DFT results

formula; space group; case; theory; remark; result
B2PSb; R3m; (11-20) surface, 6.9 Å film; DFT-PBEsol; -; surface energy γ 1.2 J/m²
orthorhombic Nb₂W₂Mo(010) surface; Fmm2, no. 42; 4.5 Å slab; DFT-r2SCAN; -; "mean nearest-neighbour distance 2.610 Å; film thickness (nucleus to nucleus) 2.404 Å; shortest nearest-neighbor distance 2.491 Å"
cubic Li₂PtAl(110) surface; F4̄3m, no. 216; 6.4 Å slab; DFT-r2SCAN; -; surface energy γ 1.1 J/m²
TiSnTaSe6; P3m1; I substituting for Se (site 6 of 6), 1 in 24; PET-MAD-S 1.6 (machine-learned potential); doubtful: it includes the strain energy of another functional's geometry; substitutional energy -0.2 eV
hexagonal YZr₃; P6₃/mmc, no. 194; -; DFT-PBEsol; -; atomic volume 24 Å³/atom
monoclinic Ga₂Al₅N₇; C2/m, no. 12; C_N center (next to 4 Al and 2 Ga), 1 of 21 replaced; SCAN+rVV10; -; "calculated max. energy gap near EF 2.743 eV; calculated energy of the lowest unoccupied state relative to the highest occupied state 0.208 eV"
La2AgCu; Pmn21; -; DFT-HSE06; -; calculated energy band gap 0.0 eV
MgLaPtGe2; I-4m2; neutral Ge vacancy, 25-atom cell; DFT-r2SCAN; -; "average outward displacement of the defect's nearest neighbors -0.213 Å; maximum change in position of a host atom 0.617 Å"
tetragonal Hf₂Ti₃CN₄; I4mm, no. 107; Zr_Hf center (next to 1 C and 5 N), Zr doping level: 25%; DFT-r2SCAN; -; average DOS within approximately ±0.4 eV of the Fermi level 0.357 states/eV per atom
K2PbW2O8; R-3m; -; DFT-HSE06; -; atomic volume 17 Å³/atom
tetragonal YNbSn; P4/nmm, no. 129; -; MACE-MPA-0 (machine-learned potential); doubtful: the cell is unstable against strain in DFT; "isotropic shear modulus μ (Hill approximation) 37.33 GPa; polycrystalline Young's modulus (Hill) 97.04 GPa; single-crystal elastic constant C11 112.5 GPa; single-crystal elastic constant C12 88.43 GPa; single-crystal elastic constant C13 49.59 GPa; single-crystal elastic constant C33 128.5 GPa"
trigonal Ta₂Ti₂Cu₃; P3m1, no. 156; -; DFT-HSE06; -; calculated energy band gap 0.0 eV